## Cd$_4$SSe$_2$Te (P$\bar{4}$m2), at 4 GPa
GGA-PBEsol results
mean atomic volume: 26.6 A^3/atom

## In7N2P4As (R3m), -2.25% uniaxial strain along [11-20]
PET-MAD-S 1.6 (machine-learned potential) results
remark: without LO-TO splitting
top zone-centre optical mode: 533 cm-1